{"formula": "Ni2AuBi", "sg": "Fm-3m", "case": "(110) surface, 8.9 Å film", "xc": "GGA-PBEsol", "average nearest-neighbor distance [Å]": 2.612, "extent of the slab's atomic coordinates along the surface normal [Å]": 7.567, "minimum interatomic distance [Å]": 2.582}